Computed values

We ran r²SCAN+rVV10 on MoWTl2O8 [P3] and found that its E_f is -1.75 eV atom⁻¹.
When Heusler Pd2LiGe [Fm-3m] is calculated with DFT-r2SCAN, the E_f is -0.58 eV atom⁻¹.
We ran DFT-r2SCAN on Li3OF [R-3m] and found that its E_f is -2.43 eV atom⁻¹.
When IO2F [Cc] is calculated with DFT-r2SCAN, the E_f is -0.65 eV atom⁻¹.
When HgK2O2 [I4/mmm] is calculated with DFT-r2SCAN, the E_f is -1.20 eV atom⁻¹.
When Sc2Pt2Sn [P4/mbm] is calculated with r²SCAN+rVV10, the E_f is -1.16 eV atom⁻¹.
When RbBr2F [Cmcm] is calculated with r²SCAN+rVV10, the E_f is -1.48 eV atom⁻¹.
When PdSrF4 [I4/mcm] is calculated with DFT-r2SCAN, the E_f is -2.84 eV atom⁻¹.